Computed values

α-cristobalite SiO2(101) with 4.9 OCH3 per nm², reaction C-H* + RuO4 → C-(RuO4·H)*, 1.63 nm² cell, gas at 10 Pa | transition-state theory on optB88-vdW//r2SCAN+rVV10 (remark: r2SCAN+rVV10 missed its lab check on sticking probabilities) | base-10 logarithm of the per-site net rate in s⁻¹ at 150 °C, assuming no competing reactions: -4.9 | base-10 logarithm of the per-site net rate in s⁻¹ at 250 °C, assuming no competing reactions: -4.1 | base-10 logarithm of the per-site net rate in s⁻¹ at 350 °C, assuming no competing reactions: -3.5 | base-10 logarithm of the per-site net rate in s⁻¹ at 450 °C, assuming no competing reactions: -4.0